{"formula": "Ti5PtZn2", "sg": "C2/m", "case": "In substituting for Zn, 1 in 8", "xc": "DFT-PBEsol", "energy of substitution [eV]": 0.15}
{"formula": "Cd3Zn2S3Te2", "sg": "No. 8", "case": "Ga-on-Cd substitution (site 3 of 3), 1 in 9", "xc": "SevenNet-l3i5 (machine-learned potential)", "energy of substitution [eV]": 0.42}
{"formula": "La2PtCu3Al4", "sg": "No. 115", "case": "Cd-on-Al substitution (site 2 of 3), 1 in 16", "xc": "vdW-DF3-opt1", "remark": "doubtful: it includes the strain energy of another functional's geometry", "energy of substitution [eV]": 0.71}
{"formula": "Sc3TlB", "sg": "No. 166", "case": "C-on-B substitution, 1 in 7", "xc": "SOGGA", "remark": "doubtful: it includes the strain energy of another functional's geometry", "energy of substitution [eV]": -1.43}